First-principles data

formula, symmetry, system, functional, remark, strain energy [meV per atom]
H2 Mg1 Ni1, P4/mmm, +1% (001) biaxial strain, PBE, doubtful, 1.211